First-principles data

Compound & Case & Method & Remark & Result \\
\hline
W on Ga's site with added H near the interface of amorphous Al2O3 on β-Ga2O3(-201) & depth 0.3 Å in β-Ga$_{2}$O$_{3}$ (from interface 1) & r2SCAN meta-GGA & one site in one model; the passivant doesn't stay bonded at the defect; this method missed its lab check & O-H bond length (charge state +4) 1.010 Å; harmonic O-H stretch wavenumber (charge state +4) 2829 cm-1; anharmonic O-H stretch wavenumber (charge state +4) 2360 cm-1; harmonic O-D stretch wavenumber (charge state +4) 2059 cm-1; anharmonic O-D stretch wavenumber (charge state +4) 1818 cm-1 \\
Ge dangling bond (backed by two Ge and one Si) with added OH near the interface of SiO2 on relaxed Si0.25Ge0.75(001) & distance from interface 2 into the Si$_{0.25}$Ge$_{0.75}$: 0.5 Å & r2SCAN meta-GGA & one site in one model; this method missed its lab check & O-H bond length (charge state 0) 0.965 Å; harmonic O-H stretch wavenumber (charge state 0) 3735 cm-1; anharmonic O-H stretch wavenumber (charge state 0) 3541 cm-1; harmonic O-D stretch wavenumber (charge state 0) 2719 cm-1; anharmonic O-D stretch wavenumber (charge state 0) 2616 cm-1 \\
V_O + 2H defect close to the a-HfO$_{2}$/1L-WS$_{2}$ interface & 1.1 Å deep in a-HfO$_{2}$, measured from interface 1 & r2SCAN+rVV10 & one site in one model; the passivant doesn't stay bonded at the defect; the defect moves or rebonds away from this site; this method missed its lab check & O-H bond length (charge state +4) 0.974 Å; harmonic O-H stretch wavenumber (charge state +4) 3621 cm-1; anharmonic O-H stretch wavenumber (charge state +4) 3435 cm-1; harmonic O-D stretch wavenumber (charge state +4) 2636 cm-1; anharmonic O-D stretch wavenumber (charge state +4) 2537 cm-1 \\